- In2AlSb3 (Imm2), (010) face, 13.5 Å slab: HSE06 computed smallest direct gap 1.414 eV
- RhPoBr, neutral Rh vacancy defect (v_Rh) in a sheet, 36-atom supercell: PBEsol ionization energy 4.9 eV